Calculated properties

We ran r²SCAN+rVV10 on Si-doped tetragonal ZrO<sub>2</sub> (P42/nmc) with 6.25% of the cation sites substituted (clamped to the polar phase's (001) plane at +2% biaxial strain, in its own lowest orientation, one quasi-random Zr30Si2O64 cell) (remark: the tetragonal cell is distorted, and is tetragonal only on average) and found that its average QTAIM atomic charge of Si is 3.31 e, its average QTAIM atomic charge of Zr is 2.69 e and its average QTAIM atomic charge of O is -1.36 e.
When polar orthorhombic (Pca21) HfO2 with Si on 6.25% of the cation sites ((111) film at +2% biaxial strain, one quasi-random Hf30Si2O64 cell) is calculated with r²SCAN+rVV10 (remark: the polar phase is strongly distorted), the average QTAIM atomic charge of Si is 3.30 e, the average QTAIM atomic charge of Hf is 2.73 e and the average QTAIM atomic charge of O is -1.38 e.